Calculated properties

1. unfunctionalized GaN(101̄0), ordered monolayer of the alcohol C18H38O (R-OH → RO* + H*, R = octadecyl, H* on a surface anion), 3.04 molecules per nm², 1 per cell: optB88-vdW on rev-vdW-DF2 geometries (remark: not checked against measurements) reaction energy per molecule relative to the uncoated surface and gas-phase molecules (negative = favorable) -4.53 eV
2. theta-TaN(0001) terminated by Ta, ordered monolayer of the carboxylic acid C11H5F17O2 (R-COOH → RCOO* + ½ H2, R = 1H,1H,2H,2H-perfluorodecyl), 3.84 molecules per nm², 2 per cell: optB88-vdW on rev-vdW-DF2 geometries (remark: not checked against measurements; the uncoated surface has a lower, rebuilt form; a carboxylate has bent over, and binds through its carbon too) reaction energy per molecule relative to the uncoated surface and gas-phase molecules (negative = favorable) -4.28 eV
3. unfunctionalized ZrN(100), ordered monolayer of the amine C18H39N (R-NH2 → RNH2*, R = octadecyl), 4.77 molecules per nm², 1 per cell: rev-vdW-DF2 (remark: not checked against measurements) reaction energy per molecule relative to the uncoated surface and gas-phase molecules (negative = favorable) -2.31 eV, energy change per unit area on reaction of the gas with the uncoated surface (negative if energy is released) -11.0 eV/nm², work function of the unfunctionalized surface 2.73 eV
4. pristine Au(111), ordered monolayer of the phosphonic acid C6H6F9O3P (R-PO(OH)2 → RPO3H* + ½ H2, R = 1H,1H,2H,2H-perfluorohexyl), 3.43 molecules per nm², 1 per cell: rev-vdW-DF2 (remark: not checked against measurements; without the herringbone reconstruction) reaction energy per molecule relative to the uncoated surface and gas-phase molecules (negative = favorable) -0.79 eV, energy change per unit area on reaction of the gas with the uncoated surface (negative if energy is released) -2.7 eV/nm², work function of the unfunctionalized surface 5.46 eV
5. unfunctionalized RuAl(110), ordered monolayer of the alcohol C18H38O (R-OH → RO* + ½ H2, R = octadecyl), 3.19 molecules per nm², 2 per cell: optB88-vdW on rev-vdW-DF2 geometries (remark: not checked against measurements; r2SCAN+rVV10's magnetism here may be an artefact) reaction energy per molecule relative to the uncoated surface and gas-phase molecules (negative = favorable) -3.12 eV
6. bare Ir(111), ordered monolayer of the alcohol C8H18O (R-OH → RO* + ½ H2, R = octyl), 4.49 molecules per nm², 2 per cell: BEEF-vdW on rev-vdW-DF2 geometries (remark: not checked against measurements; a thicker slab probably binds a little more strongly) reaction energy per molecule relative to the uncoated surface and gas-phase molecules (negative = favorable) -0.19 eV
7. bare Al(111), ordered monolayer of the thiol C6H6S (R-SH → RS* + ½ H2, R = phenyl), 4.15 molecules per nm², 2 per cell: r2SCAN+rVV10 on rev-vdW-DF2 geometries (remark: not checked against measurements; a thicker slab binds a little more weakly) reaction energy per molecule relative to the uncoated surface and gas-phase molecules (negative = favorable) -1.37 eV
8. bare Ga₂O₃(010) in its β phase, ordered monolayer of the sulfonic acid C18H38O3S (R-SO3H → RSO3* + H*, R = octadecyl, H* on a surface anion), 1.46 molecules per nm², 1 per cell: BEEF-vdW on rev-vdW-DF2 geometries (remark: not checked against measurements; the uncoated surface has a lower, rebuilt form) reaction energy per molecule relative to the uncoated surface and gas-phase molecules (negative = favorable) -4.21 eV
9. bare AlN(10-10), ordered monolayer of the phosphonic acid C2H7O3P (R-PO(OH)2 → RPO3H* + H*, R = ethyl, H* on a surface anion), 3.24 molecules per nm², 1 per cell: optB88-vdW on rev-vdW-DF2 geometries (remark: not checked against measurements; protons moved, so the layer isn't quite the equation's product) reaction energy per molecule relative to the uncoated surface and gas-phase molecules (negative = favorable) -6.95 eV
10. bare rutile TiO2(110), ordered monolayer of the carboxylic acid C12H22O2 (R-COOH → RCOO* + H*, R = undec-10-enyl, H* on a surface anion), 3.49 molecules per nm², 2 per cell: rev-vdW-DF2 (remark: not checked against measurements; sensitive to the slab's thickness; protons moved, so the layer isn't quite the equation's product) reaction energy per molecule relative to the uncoated surface and gas-phase molecules (negative = favorable) -2.38 eV, energy change per unit area on reaction of the gas with the uncoated surface (negative if energy is released) -8.3 eV/nm²
11. pristine Cu(110), ordered monolayer of the phosphonic acid C18H39O3P (R-PO(OH)2 → RPO3H* + ½ H2, R = octadecyl), 4.46 molecules per nm², 2 per cell: rev-vdW-DF2 (remark: not checked against measurements; a thicker slab binds a little more weakly) reaction energy per molecule relative to the uncoated surface and gas-phase molecules (negative = favorable) -3.43 eV, energy change per unit area on reaction of the gas with the uncoated surface (negative if energy is released) -15.3 eV/nm²
12. unfunctionalized MgO(100), ordered monolayer of the thiol C6H6S (R-SH → RS* + H*, R = phenyl, H* on a surface anion), 3.79 molecules per nm², 2 per cell: optB88-vdW on rev-vdW-DF2 geometries (remark: not checked against measurements; protons moved, so the layer isn't quite the equation's product) reaction energy per molecule relative to the uncoated surface and gas-phase molecules (negative = favorable) -1.03 eV